First-principles data

With r2SCAN molecular dynamics, we obtain for the recoil ejection of H from the surface of GaAs(100)-(2×2), ending in As dimers with one H each (kick along the outward normal to the H atom, which has 1 H-As bond to the surface and is outermost, 1.28 nm² cell at 0 K, one trajectory after a recoil of 3.245 eV) a normal kinetic energy of the H atom at 2.31 fs of 2.13 eV, a normal kinetic energy of the H atom at 5.51 fs of 0.86 eV, a normal kinetic energy of the H atom at 10.48 fs of 0.37 eV and a normal kinetic energy of the H atom at 17.6 fs of 0.20 eV. With r2SCAN molecular dynamics, we obtain for the recoil ejection of H from the surface of Si(110) with one H on every top Si atom and 6.4 per nm² of further H added (kick along the outward normal to the H atom, which has 1 H-Si bond to the surface and is outermost, 1.25 nm² cell at 0 K, one trajectory after a recoil of 4.058 eV) a normal kinetic energy of the H atom at 2.03 fs of 2.92 eV, a normal kinetic energy of the H atom at 4.65 fs of 1.39 eV, a normal kinetic energy of the H atom at 8.53 fs of 0.61 eV and a normal kinetic energy of the H atom at 13.98 fs of 0.30 eV.